{"formula": "Fe-Co-Ni compound FeCo2Ni2", "sg": "R3m, rhombohedral", "xc": "DFT-LDA", "magnetic moment per atom [μB per atom]": 1.38}
{"formula": "Cu3GeO4", "case": "slab model of the (010) surface, roughly 11 angstroms thick, using the ordered phase's crystallographic axes", "xc": "DFT (PBEsol)", "remark": "doubtful", "magnetic moment per atom [μB per atom]": 0.12}
{"formula": "K2NiF4 (potassium nickel fluoride)", "sg": "I4/mmm, tetragonal", "xc": "r2SCAN meta-GGA", "remark": "not the ground state", "magnetic moment per atom [μB per atom]": 0.29}
{"formula": "Dy-Hg compound DyHg", "sg": "Pm-3m, cubic", "case": "(110) slab, slab thickness = 7.8 Å", "xc": "r2SCAN meta-GGA", "remark": "doubtful: the cells may be in different spin or electronic states, so their differences needn't come from the stated change", "magnetic moment per atom [μB per atom]": 2.46}